1. Sc_Al–V_N pair at the 180° domain wall lying in the (10-10) plane of wurtzite AlN, inversion domain boundary of zigzag IDB* type, charge state +1, defect occupying (0.333, 0.667, 0) and (-0.333, 0.333, 0) in paraelectric-cell coordinates, wall area per defect 185 Å², wall advancing as a flat plane: HSE06 on r²SCAN+rVV10 geometries (remark: not checked against measurements; the path didn't fully converge; uncorrected for its images' field, which can attract the wall) overall barrier to wall passage through the defect, lower-barrier direction 6.294 eV, largest overall uphill energy for the domain wall to get past the defect, harder of the two directions 6.297 eV
2. bare NiSi(010), in the setting Pnma, whose b is the shortest axis, surface Si atom (bonded to 4 Ni, and to In of the adsorbate; level with the adsorbate-free surface's top heavy atom; one of 2 alike) beside reacted InMe3 (split into CH3In (on Ni and Si) and 2 × CH3 (on Si)), coverage 0.89 per nm²: r²SCAN ΔSCF on r²SCAN+rVV10 geometries (remark: its lab check passed, but had no case like this; the thin slab distorts; the surface is metastable, as it has a lower form; other products may be lower) E_B(Si 2p3/2) (E_F = 0, calibrated to one experimental line) 99.12 eV, ΔBE(Si 2p3/2) vs. the substrate peak -0.45 eV, initial-state contribution to the substrate-referenced silicon 2p3/2 binding-energy shift -0.25 eV, relaxation contribution to the Si 2p3/2 chemical shift with respect to the substrate peak -0.20 eV
3. HfO2 in the polar orthorhombic Pca2_1 phase, (101) film, -2% biaxial strain, single domain, axis 1 = long axis, axis 3 ∥ P (fluorite reference): LDA (remark: not checked against measurements) second-order elastic constant C11 470 GPa, second-order elastic constant C22 412 GPa, second-order elastic constant C33 405 GPa, second-order elastic constant C23 148 GPa, second-order elastic constant C13 154 GPa, second-order elastic constant C12 206 GPa
4. fluorine-on-oxygen substitutional defect in amorphous indium-gallium-zinc oxide (In:Ga:Zn molar ratio of 5:1:6), O site coordinated by two Zn (1.99, 2.12 Å) and two In (2.05, 2.31 Å) in the pristine host, Fermi level at CBM, relative to ½F2 and ½O2: DD-PBE0 (remark: a learned potential made the glass; not checked against measurements; one site in one model; includes a lasting rearrangement of the glass) formation energy in charge state -1 0.74 eV
5. initially bare wurtzite ZnO(10-10), after replacing 8.9 O per nm² by 2 F each, 1.34 nm² cell: r²SCAN+rVV10 mean QTAIM (Bader) atomic charge in the starting surface, surface Zn subsequently bonded to 1 added F 1.28 e, mean net atomic charge (Bader) after modification, surface Zn with 1 added F neighbors 1.33 e, average initial length of the Zn–O back bonds left unbroken by the modification, for surface Zn atoms that bond to 1 added F 1.953 Å, mean d(Zn–O) of intact back bonds, post-modification, surface Zn with 1 added F 1.945 Å
6. bare hexagonal La2O3(0001), reaction MoO2Cl2 → MoO2Cl* + Cl* (dissociative adsorption), 1.20 nm² cell: r²SCAN+rVV10 (remark: this method missed its lab check on barriers; a higher saddle may lie on the way; a lower path may exist; the saddle covers only a later part of the step) activation barrier relative to the adsorbed state 0.50 eV, E_TS relative to separated reactants -2.11 eV, energy barrier of the reverse step 1.08 eV, overall kinetic barrier (largest cumulative energy climb between any state and a later one) 0.50 eV
7. Mo-substituted HfO2 in the antipolar orthorhombic Pbca structure with 12.5% dopant and 6.25% compensating vacancies, both on the cation sublattice, 0 GPa, Hf26Mo4O64 quasirandom supercell, single configuration: LDA (remark: not checked against measurements) ΔE relative to the polar Pca2_1 phase -4.8 meV per formula unit
8. anatase TiO2 co-doped with 2 In and 1 Mo on Ti sites per 8 formula units, lowest-energy configuration found, zero stress, space group P1, axes of the ideal anatase cell with a ≤ b: r²SCAN+rVV10 (remark: not checked against measurements; includes local shifts around the defects) mean polar displacement Δ_Ti along a 0.016 Å, average Ti polar off-centering along b 0.058 Å, average Ti polar off-centering along c 0.049 Å